When Al2SSeTe in P1 (P1 order with 62% unlike pairs) is calculated with PET-OMat-S (machine-learned potential), the energy of formation is -0.75 eV/atom.